When tetragonal ordered CuIn0.5Al0.5Te2 in I-4 is calculated with HSE06 with spin–orbit coupling, the undoped conductivity over relaxation time (a, 900 K) is 0.0015 ×10¹⁸ per Ω m s and the undoped conductivity over relaxation time (c, 900 K) is 0.0012 ×10¹⁸ per Ω m s.
We ran r²SCAN with spin–orbit coupling on monoclinic PdS2 in C2/m (remark: The undoped crystal's own electrons and holes change the coefficient by 10 μV/K or more up to 10¹⁹ per cm³ at 300 K, up to 10²⁰ at 600 K and up to 10²⁰ at 900 K, and the second set's often at heavier doping and lower temperature too. Those values, of which some even have their sign reversed, hang on the gap, and on giving electrons and holes the same relaxation time. r2SCAN usually makes a gap too narrow. HSE06 gives these bands a gap of 0.84 eV) and found that its undoped conductivity over relaxation time (third, 300 K) is 0.11 ×10¹⁸ per Ω m s, its undoped conductivity over relaxation time (third, 600 K) is 1.5 ×10¹⁸ per Ω m s and its undoped conductivity over relaxation time (third, 900 K) is 4.3 ×10¹⁸ per Ω m s.
We ran r²SCAN with spin–orbit coupling on monoclinic Sr2AuP in P2_1/m (remark: The undoped crystal's own electrons and holes change the coefficient by 10 μV/K or more up to 10¹⁹ per cm³ at 900 K, and the second set's often at heavier doping and lower temperature too. Those values hang on the gap, and on giving electrons and holes the same relaxation time. r2SCAN usually makes a gap too narrow. HSE06 gives these bands a gap of 1.18 eV) and found that its undoped conductivity over relaxation time (600 K) is 0.00080 ×10¹⁸ per Ω m s and its undoped conductivity over relaxation time (900 K) is 0.035 ×10¹⁸ per Ω m s.
We ran r²SCAN with spin–orbit coupling on monoclinic Bi2AsS2 in C2/m (remark: The undoped crystal's own electrons and holes change the coefficient by 10 μV/K or more up to 10¹⁹ per cm³ at 300 K, up to 10¹⁹ at 600 K and up to 10²⁰ at 900 K, and the second set's often at heavier doping and lower temperature too. Those values, of which some even have their sign reversed, hang on the gap, and on giving electrons and holes the same relaxation time. r2SCAN usually makes a gap too narrow. HSE06 gives these bands a gap of 0.12 eV) and found that its undoped conductivity over relaxation time (best conducting, 300 K) is 0.86 ×10¹⁸ per Ω m s, its undoped conductivity over relaxation time (best conducting, 600 K) is 3.7 ×10¹⁸ per Ω m s, its undoped conductivity over relaxation time (best conducting, 900 K) is 7.6 ×10¹⁸ per Ω m s, its undoped conductivity over relaxation time (second, 300 K) is 0.54 ×10¹⁸ per Ω m s, its undoped conductivity over relaxation time (second, 600 K) is 2.3 ×10¹⁸ per Ω m s and its undoped conductivity over relaxation time (second, 900 K) is 4.5 ×10¹⁸ per Ω m s.
We ran r²SCAN with spin–orbit coupling on orthorhombic MgPd2PtO6 in Cmmm (remark: The undoped crystal's own electrons and holes change the coefficient by 10 μV/K or more up to 10²⁰ per cm³ at 300 K, up to 10²⁰ at 600 K and up to 10²¹ at 900 K, and the second set's often at heavier doping and lower temperature too. Those values hang on the gap, and on giving electrons and holes the same relaxation time. r2SCAN usually makes a gap too narrow. HSE06 gives these bands a gap of 0.32 eV) and found that its undoped conductivity over relaxation time (c, 300 K) is 8.5 ×10¹⁸ per Ω m s, its undoped conductivity over relaxation time (c, 600 K) is 30 ×10¹⁸ per Ω m s and its undoped conductivity over relaxation time (c, 900 K) is 57 ×10¹⁸ per Ω m s.
We ran r²SCAN with spin–orbit coupling on tetragonal NiRhP in P4/nmm (remark: The undoped crystal's own electrons and holes change the coefficient by 10 μV/K or more up to 10²¹ per cm³ at 300 K, up to 10²¹ at 600 K and up to 10²¹ at 900 K, and the second set's often at heavier doping and lower temperature too. Those values, of which some even have their sign reversed, hang on the overlap, and on giving electrons and holes the same relaxation time. r2SCAN can close a real gap) and found that its undoped conductivity over relaxation time (300 K) is 210 ×10¹⁸ per Ω m s, its undoped conductivity over relaxation time (600 K) is 210 ×10¹⁸ per Ω m s and its undoped conductivity over relaxation time (900 K) is 210 ×10¹⁸ per Ω m s.
We ran HSE06 with spin–orbit coupling on IrBi2 in P21/c and found that its undoped conductivity over relaxation time (300 K) is 0.35 ×10¹⁸ per Ω m s, its undoped conductivity over relaxation time (600 K) is 2.0 ×10¹⁸ per Ω m s and its undoped conductivity over relaxation time (900 K) is 5.3 ×10¹⁸ per Ω m s.
When trigonal MgGeSe2 in P-3m1 is calculated with HSE06 with spin–orbit coupling, the undoped conductivity over relaxation time (900 K) is 0.0026 ×10¹⁸ per Ω m s.
When LaZnSn in P63/mmc is calculated with r²SCAN with spin–orbit coupling (remark: The undoped crystal's own electrons and holes change the coefficient by 10 μV/K or more up to 10²⁰ per cm³ at 300 K, up to 10²¹ at 600 K and up to 10²¹ at 900 K, and the second set's often at heavier doping and lower temperature too. Those values, of which some even have their sign reversed, hang on the overlap, and on giving electrons and holes the same relaxation time. r2SCAN can close a real gap. HSE06 gives these bands no gap), the undoped conductivity over relaxation time (300 K) is 50 ×10¹⁸ per Ω m s, the undoped conductivity over relaxation time (600 K) is 51 ×10¹⁸ per Ω m s and the undoped conductivity over relaxation time (900 K) is 53 ×10¹⁸ per Ω m s.
When orthorhombic Rb7Au5O2 in Immm is calculated with r²SCAN with spin–orbit coupling (remark: The undoped crystal's own electrons and holes change the coefficient by 10 μV/K or more up to 10¹⁸ per cm³ at 600 K and up to 10²⁰ at 900 K, and the second set's often at heavier doping and lower temperature too. Those values, of which some even have their sign reversed, hang on the gap, and on giving electrons and holes the same relaxation time. r2SCAN usually makes a gap too narrow), the undoped conductivity over relaxation time (600 K) is 0.0093 ×10¹⁸ per Ω m s and the undoped conductivity over relaxation time (900 K) is 0.15 ×10¹⁸ per Ω m s.
When tetragonal Sr5Bi2O2 in P4/mmm is calculated with HSE06 with spin–orbit coupling, the undoped conductivity over relaxation time (a, 300 K) is 3.9e-06 ×10¹⁸ per Ω m s, the undoped conductivity over relaxation time (a, 600 K) is 0.0047 ×10¹⁸ per Ω m s, the undoped conductivity over relaxation time (a, 900 K) is 0.065 ×10¹⁸ per Ω m s, the undoped conductivity over relaxation time (c, 300 K) is 5.7e-06 ×10¹⁸ per Ω m s, the undoped conductivity over relaxation time (c, 600 K) is 0.0082 ×10¹⁸ per Ω m s and the undoped conductivity over relaxation time (c, 900 K) is 0.12 ×10¹⁸ per Ω m s.
We ran r²SCAN with spin–orbit coupling on SrSnOTe in Pnma and found that its undoped conductivity over relaxation time (600 K) is 5e-05 ×10¹⁸ per Ω m s and its undoped conductivity over relaxation time (900 K) is 0.0052 ×10¹⁸ per Ω m s.
We ran r²SCAN with spin–orbit coupling on arsenopyrite-type CoSb2 (remark: The undoped crystal's own electrons and holes change the coefficient by 10 μV/K or more up to 10²⁰ per cm³ at 300 K, up to 10²⁰ at 600 K and up to 10²¹ at 900 K, and the second set's often at heavier doping and lower temperature too. Those values, of which some even have their sign reversed, hang on the overlap, and on giving electrons and holes the same relaxation time. HSE06 gives these bands no gap) and found that its undoped conductivity over relaxation time (300 K) is 16 ×10¹⁸ per Ω m s, its undoped conductivity over relaxation time (600 K) is 25 ×10¹⁸ per Ω m s and its undoped conductivity over relaxation time (900 K) is 35 ×10¹⁸ per Ω m s.
When Ca2AgScTe4 in P2/m is calculated with HSE06 with spin–orbit coupling, the undoped conductivity over relaxation time (600 K) is 0.0032 ×10¹⁸ per Ω m s and the undoped conductivity over relaxation time (900 K) is 0.068 ×10¹⁸ per Ω m s.
When β-PtO2 in Pnnm is calculated with r²SCAN with spin–orbit coupling (remark: The undoped crystal's own electrons and holes change the coefficient by 10 μV/K or more up to 10¹⁸ per cm³ at 600 K and up to 10²⁰ at 900 K, and the second set's often at heavier doping and lower temperature too. Those values, of which some even have their sign reversed, hang on the gap, and on giving electrons and holes the same relaxation time. r2SCAN usually makes a gap too narrow. HSE06 gives these bands a gap of 2.04 eV), the undoped conductivity over relaxation time (600 K) is 0.0097 ×10¹⁸ per Ω m s and the undoped conductivity over relaxation time (900 K) is 0.26 ×10¹⁸ per Ω m s.
When monoclinic In3AsSe3 in Cm is calculated with HSE06 with spin–orbit coupling, the undoped conductivity over relaxation time (best conducting, 600 K) is 0.0013 ×10¹⁸ per Ω m s, the undoped conductivity over relaxation time (best conducting, 900 K) is 0.042 ×10¹⁸ per Ω m s, the undoped conductivity over relaxation time (second, 600 K) is 0.00091 ×10¹⁸ per Ω m s, the undoped conductivity over relaxation time (second, 900 K) is 0.029 ×10¹⁸ per Ω m s, the undoped conductivity over relaxation time (third, 600 K) is 0.00067 ×10¹⁸ per Ω m s and the undoped conductivity over relaxation time (third, 900 K) is 0.021 ×10¹⁸ per Ω m s.
When trigonal Mg2ZnP2 in P3m1 is calculated with HSE06 with spin–orbit coupling, the undoped conductivity over relaxation time (a, 900 K) is 0.00044 ×10¹⁸ per Ω m s and the undoped conductivity over relaxation time (c, 900 K) is 0.00052 ×10¹⁸ per Ω m s.
We ran r²SCAN with spin–orbit coupling on CdZn4Te4S in Imm2 and found that its undoped conductivity over relaxation time (a, 900 K) is 0.00077 ×10¹⁸ per Ω m s, its undoped conductivity over relaxation time (b, 900 K) is 0.00057 ×10¹⁸ per Ω m s and its undoped conductivity over relaxation time (c, 900 K) is 0.00068 ×10¹⁸ per Ω m s.
When monoclinic Sb2OSeS in C2/m is calculated with HSE06 with spin–orbit coupling, the undoped conductivity over relaxation time (best conducting, 900 K) is 0.0022 ×10¹⁸ per Ω m s, the undoped conductivity over relaxation time (second, 900 K) is 0.00031 ×10¹⁸ per Ω m s and the undoped conductivity over relaxation time (third, 900 K) is 0.00022 ×10¹⁸ per Ω m s.
We ran r²SCAN with spin–orbit coupling on trigonal Pb2Bi2Se5 in P-3m1 (remark: The undoped crystal's own electrons and holes change the coefficient by 10 μV/K or more up to 10¹⁸ per cm³ at 300 K, up to 10¹⁹ at 600 K and up to 10²⁰ at 900 K, and the second set's often at heavier doping and lower temperature too. Those values hang on the gap, and on giving electrons and holes the same relaxation time. r2SCAN usually makes a gap too narrow. HSE06 gives these bands a gap of 0.30 eV) and found that its undoped conductivity over relaxation time (300 K) is 0.023 ×10¹⁸ per Ω m s, its undoped conductivity over relaxation time (600 K) is 0.43 ×10¹⁸ per Ω m s and its undoped conductivity over relaxation time (900 K) is 1.6 ×10¹⁸ per Ω m s.
We ran r²SCAN with spin–orbit coupling on orthorhombic Cs2Ni3Se4 in Fmmm (remark: The undoped crystal's own electrons and holes change the coefficient by 10 μV/K or more up to 10¹⁸ per cm³ at 600 K and up to 10¹⁹ at 900 K, and the second set's often at heavier doping and lower temperature too. Those values, of which some even have their sign reversed, hang on the gap, and on giving electrons and holes the same relaxation time. r2SCAN usually makes a gap too narrow. HSE06 gives these bands a gap of 1.93 eV) and found that its undoped conductivity over relaxation time (a, 600 K) is 0.0073 ×10¹⁸ per Ω m s, its undoped conductivity over relaxation time (a, 900 K) is 0.16 ×10¹⁸ per Ω m s, its undoped conductivity over relaxation time (b, 600 K) is 0.0058 ×10¹⁸ per Ω m s, its undoped conductivity over relaxation time (b, 900 K) is 0.13 ×10¹⁸ per Ω m s, its undoped conductivity over relaxation time (c, 600 K) is 0.0017 ×10¹⁸ per Ω m s and its undoped conductivity over relaxation time (c, 900 K) is 0.041 ×10¹⁸ per Ω m s.
When KPt2Se3 in R-3m is calculated with r²SCAN with spin–orbit coupling (remark: The undoped crystal's own electrons and holes change the coefficient by 10 μV/K or more up to 10¹⁹ per cm³ at 900 K, and the second set's often at heavier doping and lower temperature too. Those values, of which some even have their sign reversed, hang on the gap, and on giving electrons and holes the same relaxation time. r2SCAN usually makes a gap too narrow. HSE06 gives these bands a gap of 1.44 eV), the undoped conductivity over relaxation time (a, 600 K) is 0.0019 ×10¹⁸ per Ω m s, the undoped conductivity over relaxation time (a, 900 K) is 0.068 ×10¹⁸ per Ω m s, the undoped conductivity over relaxation time (c, 600 K) is 0.0012 ×10¹⁸ per Ω m s and the undoped conductivity over relaxation time (c, 900 K) is 0.038 ×10¹⁸ per Ω m s.
When monoclinic LaBi5O9 in Cm is calculated with r²SCAN with spin–orbit coupling (remark: The undoped crystal's own electrons and holes change the coefficient by 10 μV/K or more up to 10¹⁸ per cm³ at 900 K, and the second set's often at heavier doping and lower temperature too. Those values hang on the gap, and on giving electrons and holes the same relaxation time. r2SCAN usually makes a gap too narrow. HSE06 gives these bands a gap of 2.06 eV), the undoped conductivity over relaxation time (900 K) is 0.0011 ×10¹⁸ per Ω m s.
When SnTa3S6 in P63/mcm is calculated with HSE06 with spin–orbit coupling, the undoped conductivity over relaxation time (300 K) is 130 ×10¹⁸ per Ω m s, the undoped conductivity over relaxation time (600 K) is 130 ×10¹⁸ per Ω m s and the undoped conductivity over relaxation time (900 K) is 130 ×10¹⁸ per Ω m s.
We ran HSE06 with spin–orbit coupling on tetragonal ordered Cd0.5Zn0.5SnAs2 in I-4 and found that its undoped conductivity over relaxation time (a, 300 K) is 0.00018 ×10¹⁸ per Ω m s, its undoped conductivity over relaxation time (a, 600 K) is 0.038 ×10¹⁸ per Ω m s, its undoped conductivity over relaxation time (a, 900 K) is 0.28 ×10¹⁸ per Ω m s, its undoped conductivity over relaxation time (c, 300 K) is 0.00017 ×10¹⁸ per Ω m s, its undoped conductivity over relaxation time (c, 600 K) is 0.037 ×10¹⁸ per Ω m s and its undoped conductivity over relaxation time (c, 900 K) is 0.27 ×10¹⁸ per Ω m s.
When ZrCuSiAs-type LaZnAsO in P4/nmm is calculated with HSE06 with spin–orbit coupling, the undoped conductivity over relaxation time (600 K) is 3.1e-05 ×10¹⁸ per Ω m s and the undoped conductivity over relaxation time (900 K) is 0.0031 ×10¹⁸ per Ω m s.
When rhombohedral K5CuSb2 in R-3m is calculated with r²SCAN with spin–orbit coupling (remark: The undoped crystal's own electrons and holes change the coefficient by 10 μV/K or more up to 10¹⁸ per cm³ at 900 K, and the second set's often at heavier doping and lower temperature too. Those values hang on the gap, and on giving electrons and holes the same relaxation time. r2SCAN usually makes a gap too narrow. HSE06 gives these bands a gap of 1.34 eV), the undoped conductivity over relaxation time (900 K) is 0.0035 ×10¹⁸ per Ω m s.
When cubic Ba2PdTiO6 in Fm-3m is calculated with r²SCAN with spin–orbit coupling (remark: The undoped crystal's own electrons and holes change the coefficient by 10 μV/K or more up to 10¹⁹ per cm³ at 600 K and up to 10²⁰ at 900 K, and the second set's often at heavier doping and lower temperature too. Those values, of which some even have their sign reversed, hang on the gap, and on giving electrons and holes the same relaxation time. r2SCAN usually makes a gap too narrow. HSE06 gives these bands a gap of 2.05 eV), the undoped conductivity over relaxation time (600 K) is 0.019 ×10¹⁸ per Ω m s and the undoped conductivity over relaxation time (900 K) is 0.43 ×10¹⁸ per Ω m s.
We ran r²SCAN with spin–orbit coupling on rhombohedral SiAsSe3 in R-3 and found that its undoped conductivity over relaxation time (a, 900 K) is 0.0023 ×10¹⁸ per Ω m s and its undoped conductivity over relaxation time (c, 900 K) is 0.0039 ×10¹⁸ per Ω m s.
We ran HSE06 with spin–orbit coupling on CuInTeS in R3m and found that its undoped conductivity over relaxation time (300 K) is 38 ×10¹⁸ per Ω m s, its undoped conductivity over relaxation time (600 K) is 39 ×10¹⁸ per Ω m s and its undoped conductivity over relaxation time (900 K) is 42 ×10¹⁸ per Ω m s.
We ran r²SCAN with spin–orbit coupling on triclinic ZnInAlTeSe3 in P1 and found that its undoped conductivity over relaxation time (best conducting, 900 K) is 0.00019 ×10¹⁸ per Ω m s, its undoped conductivity over relaxation time (second, 900 K) is 9.7e-05 ×10¹⁸ per Ω m s and its undoped conductivity over relaxation time (third, 900 K) is 9.4e-05 ×10¹⁸ per Ω m s.
When orthorhombic BaAg2SnS4 in I222 is calculated with HSE06 with spin–orbit coupling, the undoped conductivity over relaxation time (a, 900 K) is 0.00079 ×10¹⁸ per Ω m s, the undoped conductivity over relaxation time (b, 900 K) is 0.00065 ×10¹⁸ per Ω m s and the undoped conductivity over relaxation time (c, 900 K) is 0.00040 ×10¹⁸ per Ω m s.